According to r2SCAN meta-GGA, TiGe (P4/nmm) has a density of states within about 0.2 eV of the Fermi level of 0.564 states/eV per atom. According to SevenNet-l3i5 (machine-learned potential), Sr2GaNbO6 (P4/mmm) has a bulk modulus of 153 GPa.